First-principles data

[MS-PBEl] K2AlGaSe4 in I-4: cell volume per atom = 30.3 Å³ per atom
[SevenNet-0 (machine-learned potential)] Mg2ZrIn in C2/m: cell volume per atom = 21.8 Å³ per atom
[PBEsol] CaLuS2 in P6_3/mmc: cell volume per atom = 20.4 Å³ per atom
[PBEsol] AlGaN2 in R3m: cell volume per atom = 10.9 Å³ per atom
[PET-MAD-S 1.6 (machine-learned potential)] Cu3S2 in R32: cell volume per atom = 15.0 Å³ per atom
[HSE06] In4GeS3 in I4/mmm, +1% uniaxial strain along [100]: cell volume per atom = 22.2 Å³ per atom
[HSE03] Hg3Sn2Se4Te in R3m: cell volume per atom = 25.8 Å³ per atom
[LDA] Mg2SSe in R-3m: cell volume per atom = 18.2 Å³ per atom
[mBEEF] In4CN2O in I-42m: cell volume per atom = 16.1 Å³ per atom
[PBEsol] SrAlGaSe4 in Ama2: cell volume per atom = 26.0 Å³ per atom
[r2SCAN] Cu4As in I4/m, [110] axis strained uniaxially by -2.4%: cell volume per atom = 12.5 Å³ per atom
[PBEsol] SrCa4CdS6 in C2/m: cell volume per atom = 22.6 Å³ per atom